Computed values

Interstitial Mo in In3AlAs4 [P-43m] (an ordered alloy) was studied in r2SCAN+rVV10 (remark: this charge state isn't settled), where its shortest Mo–As separation, defect charge +1 equals 2.66 angstrom.